DFT results

DFT-PBEsol run on Ti2NiAl3 [P3m1] (remark: without LO-TO splitting) finished: highest phonon wavenumber at q = 0 (without LO–TO splitting) = 340 cm-1
DFT-PBEsol run on Sn2Ge5C [R3m] finished: ΔHf = 0.40 eV per atom
HSEsol run on Ru2Co3 [C2/m] (remark: doubtful) finished: mean atomic volume = 12.2 Å³/atom
DFT-PBEsol run on BeHg2ZnS4 [P3m1] finished: electron effective mass = 0.08 mₑ
MACE-MPA-0 (machine-learned potential) run on Ca4Pt2FeNiN2 [I4/mmm] finished: mean atomic volume = 17.6 Å³/atom
r2SCAN+rVV10 run on Sn2S2SeTe [P3m1], on the lattice of Ti2S2SeTe (remark: without LO-TO splitting) finished: highest phonon wavenumber at q = 0 (without LO–TO splitting) = 372 cm-1
DFT-PBEsol run on Sc2InSe [R-3m] finished: mean atomic volume = 21.7 Å³/atom
r2SCAN+SOC run on Li3SbS4 [P-43m], -0.5% (001) biaxial strain finished: total energy per atom referenced to zero strain = 0.141 meV per atom, mean biaxial stress (tension positive) = -0.210 GPa
DFT-PBEsol run on ordered Sn0.625Si0.125Ge0.25 [Cm] finished: mean atomic volume = 29.6 Å³/atom
rSCAN run on TiMo2Cr [P4/mmm] finished: electronic density of states near the Fermi level (within about 0.2 eV) = 0.762 states/eV per atom, mean magnitude of the group velocity on the Fermi surface = 5.163 10⁵ m/s
rSCAN run on ZrSnO4 [I-4m2] (remark: doubtful: it includes the strain energy of another functional's geometry) finished: ΔHf = -2.76 eV per atom
DFT (r2SCAN) run on ordered Ga0.5Al0.5Sb [P3m1], +1% [0001] uniaxial strain finished: theoretical band gap Eg = 0.50 eV